Zn2Cr2O7 (C2/c)
functional: r2SCAN+U
remark: may be too low, without LO-TO splitting
phonon cutoff frequency: 943 cm⁻¹

Na6CaI8 (Fm-3m)
functional: r2SCAN+rVV10
phonon cutoff frequency: 205 cm⁻¹
highest LO phonon frequency at Γ: 205 cm⁻¹
mean vibrational frequency: 98 cm⁻¹
equivalent Debye temperature for the first phonon frequency moment: 187 K
widest phononic band gap: 30 cm⁻¹
phonon zero-point energy E_ZP: 18.2 meV atom⁻¹

CsCl-type SmTl
functional: r2SCAN
phonon cutoff frequency: 136 cm⁻¹
mean vibrational frequency: 74 cm⁻¹
equivalent Debye temperature for the first phonon frequency moment: 141 K
widest phononic band gap: 0 cm⁻¹
phonon zero-point energy E_ZP: 13.7 meV atom⁻¹
constant-volume specific heat capacity at 298 K: 0.139 J/(g K)

Ba3SbBO3 (No. 194)
functional: r2SCAN+rVV10
phonon cutoff frequency: 1235 cm⁻¹
highest LO phonon frequency at Γ: 1230 cm⁻¹
mean vibrational frequency: 312 cm⁻¹
equivalent Debye temperature for the first phonon frequency moment: 599 K
widest phononic band gap: 306 cm⁻¹
phonon zero-point energy E_ZP: 58.1 meV atom⁻¹

MnNiSi (No. 62)
functional: r2SCAN
phonon cutoff frequency: 432 cm⁻¹
mean vibrational frequency: 255 cm⁻¹
equivalent Debye temperature for the first phonon frequency moment: 488 K
widest phononic band gap: 71 cm⁻¹
phonon zero-point energy E_ZP: 47.3 meV atom⁻¹
constant-volume specific heat capacity at 298 K: 0.460 J/(g K)

Heusler Co2TiAl (No. 225)
functional: r2SCAN
phonon cutoff frequency: 410 cm⁻¹
mean vibrational frequency: 253 cm⁻¹
equivalent Debye temperature for the first phonon frequency moment: 486 K
widest phononic band gap: 24 cm⁻¹
phonon zero-point energy E_ZP: 47.1 meV atom⁻¹
constant-volume specific heat capacity at 298 K: 0.455 J/(g K)

La4N2Se3 (No. 15)
functional: r2SCAN+rVV10
phonon cutoff frequency: 531 cm⁻¹
highest LO phonon frequency at Γ: 531 cm⁻¹
mean vibrational frequency: 186 cm⁻¹
equivalent Debye temperature for the first phonon frequency moment: 356 K
widest phononic band gap: 103 cm⁻¹
phonon zero-point energy E_ZP: 34.5 meV atom⁻¹

Fe2F5·2H2O (No. 15)
functional: r2SCAN+U
phonon cutoff frequency: 3702 cm⁻¹
highest LO phonon frequency at Γ: 3702 cm⁻¹
mean vibrational frequency: 720 cm⁻¹
equivalent Debye temperature for the first phonon frequency moment: 1381 K
widest phononic band gap: 1894 cm⁻¹
phonon zero-point energy E_ZP: 133.9 meV atom⁻¹

RbSrCl3 (Pnma)
functional: r2SCAN+rVV10
phonon cutoff frequency: 262 cm⁻¹
highest LO phonon frequency at Γ: 262 cm⁻¹
mean vibrational frequency: 116 cm⁻¹
equivalent Debye temperature for the first phonon frequency moment: 222 K
widest phononic band gap: 14 cm⁻¹
phonon zero-point energy E_ZP: 21.5 meV atom⁻¹

C8H6Br2Cl2CuN4 (P21/c)
functional: r2SCAN+rVV10
phonon cutoff frequency: 3207 cm⁻¹
mean vibrational frequency: 891 cm⁻¹
equivalent Debye temperature for the first phonon frequency moment: 1710 K
widest phononic band gap: 1579 cm⁻¹
phonon zero-point energy E_ZP: 165.8 meV atom⁻¹
constant-volume specific heat capacity at 298 K: 0.611 J/(g K)

ScSb3Te6 (R-3m)
functional: r2SCAN+rVV10
phonon cutoff frequency: 215 cm⁻¹
mean vibrational frequency: 100 cm⁻¹
equivalent Debye temperature for the first phonon frequency moment: 192 K
widest phononic band gap: 12 cm⁻¹
phonon zero-point energy E_ZP: 18.6 meV atom⁻¹
constant-volume specific heat capacity at 298 K: 0.207 J/(g K)

Ge2TeS2 (Cc)
functional: r2SCAN+rVV10
phonon cutoff frequency: 417 cm⁻¹
highest LO phonon frequency at Γ: 417 cm⁻¹
mean vibrational frequency: 176 cm⁻¹
equivalent Debye temperature for the first phonon frequency moment: 337 K
widest phononic band gap: 45 cm⁻¹
phonon zero-point energy E_ZP: 32.7 meV atom⁻¹

ammonium tetrafluoroaluminate (No. 135)
functional: r2SCAN+rVV10
phonon cutoff frequency: 3362 cm⁻¹
mean vibrational frequency: 949 cm⁻¹
equivalent Debye temperature for the first phonon frequency moment: 1820 K
widest phononic band gap: 1429 cm⁻¹
phonon zero-point energy E_ZP: 176.5 meV atom⁻¹
constant-volume specific heat capacity at 298 K: 1.13 J/(g K)

olivine-type nickel(III) phosphate
functional: r2SCAN+U
remark: may be too low, without LO-TO splitting
phonon cutoff frequency: 1041 cm⁻¹

Nb2FeNiSn2 (No. 122)
functional: r2SCAN
phonon cutoff frequency: 323 cm⁻¹
highest LO phonon frequency at Γ: 323 cm⁻¹
mean vibrational frequency: 193 cm⁻¹
equivalent Debye temperature for the first phonon frequency moment: 371 K
widest phononic band gap: 0 cm⁻¹
phonon zero-point energy E_ZP: 35.9 meV atom⁻¹

Cs2BeSe2 (Cmmm)
functional: r2SCAN+rVV10
phonon cutoff frequency: 962 cm⁻¹
highest LO phonon frequency at Γ: 962 cm⁻¹
mean vibrational frequency: 158 cm⁻¹
equivalent Debye temperature for the first phonon frequency moment: 302 K
widest phononic band gap: 621 cm⁻¹
phonon zero-point energy E_ZP: 29.3 meV atom⁻¹

MgNi4O8 (No. 166)
functional: r2SCAN+U
phonon cutoff frequency: 683 cm⁻¹
highest LO phonon frequency at Γ: 675 cm⁻¹
mean vibrational frequency: 442 cm⁻¹
equivalent Debye temperature for the first phonon frequency moment: 847 K
widest phononic band gap: 0 cm⁻¹
phonon zero-point energy E_ZP: 82.2 meV atom⁻¹

Ca4VF10 (No. 12)
functional: r2SCAN+U
phonon cutoff frequency: 488 cm⁻¹
highest LO phonon frequency at Γ: 484 cm⁻¹
mean vibrational frequency: 260 cm⁻¹
equivalent Debye temperature for the first phonon frequency moment: 499 K
widest phononic band gap: 0 cm⁻¹
phonon zero-point energy E_ZP: 48.4 meV atom⁻¹

C6H4Br2 (No. 14)
functional: r2SCAN+rVV10
phonon cutoff frequency: 3191 cm⁻¹
mean vibrational frequency: 983 cm⁻¹
equivalent Debye temperature for the first phonon frequency moment: 1885 K
widest phononic band gap: 1575 cm⁻¹
phonon zero-point energy E_ZP: 182.7 meV atom⁻¹
constant-volume specific heat capacity at 298 K: 0.560 J/(g K)

cubic potassium cesium antimonide
functional: r2SCAN+rVV10
phonon cutoff frequency: 132 cm⁻¹
highest LO phonon frequency at Γ: 126 cm⁻¹
mean vibrational frequency: 79 cm⁻¹
equivalent Debye temperature for the first phonon frequency moment: 152 K
widest phononic band gap: 0 cm⁻¹
phonon zero-point energy E_ZP: 14.7 meV atom⁻¹

BaGaAlO4 (No. 5)
functional: r2SCAN
phonon cutoff frequency: 902 cm⁻¹
highest LO phonon frequency at Γ: 893 cm⁻¹
mean vibrational frequency: 371 cm⁻¹
equivalent Debye temperature for the first phonon frequency moment: 713 K
widest phononic band gap: 41 cm⁻¹
phonon zero-point energy E_ZP: 69.1 meV atom⁻¹

barium hexaselenohypodiphosphate (No. 14)
functional: r2SCAN+rVV10
phonon cutoff frequency: 482 cm⁻¹
mean vibrational frequency: 172 cm⁻¹
equivalent Debye temperature for the first phonon frequency moment: 329 K
widest phononic band gap: 147 cm⁻¹
phonon zero-point energy E_ZP: 31.9 meV atom⁻¹
constant-volume specific heat capacity at 298 K: 0.283 J/(g K)

ScFe2Si2 (No. 57)
functional: r2SCAN
remark: may be too low, without LO-TO splitting
phonon cutoff frequency: 507 cm⁻¹

Sr2ZnMnO2S2 (No. 156)
functional: r2SCAN
phonon cutoff frequency: 623 cm⁻¹
mean vibrational frequency: 227 cm⁻¹
equivalent Debye temperature for the first phonon frequency moment: 436 K
widest phononic band gap: 107 cm⁻¹
phonon zero-point energy E_ZP: 42.2 meV atom⁻¹
constant-volume specific heat capacity at 298 K: 0.451 J/(g K)